| Crystal | Case | Method | Remark | TS energy relative to separated reactants [eV] | Activation barrier relative to the adsorbed state [eV] |
|---|---|---|---|---|---|
| a-SiO2 (4.1 OH/nm²) | reaction O-[C3H9Si]* + MoOCl4 → O-MoOCl3* + [C3H9Si]Cl at a full inhibitor layer of (dimethylamino)trimethylsilane (bound by SiMe3(NMe2) + H* → SiC3H9* + C2H7N; 2.8 per nm²), less one molecule per cell,, simulation cell cross-section 1.45 nm² | HSE06-D3(BJ)//r2SCAN+rVV10 | not checked against measurements; from a constrained structure, not a true saddle; one patch of a glass that a learned potential made; the slab has a lower form | 1.41 | 2.16 |